First-principles data

## orthorhombic PtAgCuAl in Pmmm, (001) in-plane biaxial strain of +1%
DFT-PBEsol results
volume: 14.3 Å^3/atom

## monoclinic Be5CdO6 in Cm
DFT (LDA) results
electron effective mass: 0.59 m_0

## α-quartz SiO2 in P3221
revPBE results
energy relative to the P213 phase: 13.73 meV/atom

## KCo2Zn9 in P6/mmm
LAK results
density of states within about 0.4 eV of the Fermi energy: 0.506 states/eV per atom

## rhombohedral Sc3Al2N5 in R-3m, (0001) in-plane biaxial strain of +1.6%
PET-OMat-S+D3(BJ) (machine-learned potential) results
energy relative to the unstrained structure: 8.258 meV/atom
⟨σ∥⟩ (tension positive): 8.005 GPa

## alpha-sodium molybdate, [001] axis strained uniaxially by +0.5%
LAK results
energy relative to the unstrained structure: 0.114 meV/atom
uniaxial stress σ (positive in tension): 0.626 GPa

## tetragonal CaSrO4 in I422, [001] axis strained uniaxially by +3%
DFT (r2SCAN) results
volume: 12.9 Å^3/atom

## Pb2SSe, free-standing 2D crystal
DFT-PBEsol results
remark: doubtful
electron effective mass: 0.13 m_0

## MgSnO2 in P4mm
DFT (r2SCAN) results
calculated energy gap: 2.05 eV

## trigonal GaAl2B3N6 in P3m1, strained +4.5% in shear between [11-20] and [1-100]
DFT-PBEsol results
static εr: 10.7

## SnReS3Se in P3m1
DFT (LDA) results
net magnetic moment μ: 0.09 μ_B/atom

## ZnLa2TiO6 in R-3
DFT-PBEsol results
heat of formation: -3.09 eV per atom